First-principles data

compound  system  functional  remark  quadrupole coupling C_Q of ¹⁷O [MHz]  field-gradient asymmetry η
amorphous InGaZnO4 (cooled at 3 K/ps)  O atom (bonded to 2 In, 1 Ga and 1 Zn; 3.60 Å from the defect) at an O vacancy (charge 0; the missing O was bonded to 2 In, 1 Ga and 1 Zn; nearest metals Ga at 1.5 Å, Zn at 1.8 Å, In at 2.0 Å, In at 2.5 Å and Zn at 3.3 Å)  DFT-r2SCAN  such values missed their lab check; a learned potential made the glass  3.11  0.62